Computed values

| Crystal | Symmetry | Theory | Result |
|---|---|---|---|
| Be<sub>2</sub>Zn<sub>4</sub>Se<sub>2</sub>Te<sub>3</sub>S | Cm | r2SCAN | ΔH<sub>f</sub> -0.69 eV atom⁻¹ |
| Nb<sub>4</sub>Ta<sub>4</sub>SiGe<sub>3</sub> | Amm2 | PBEsol | atomic volume 16.8 Å^3/atom |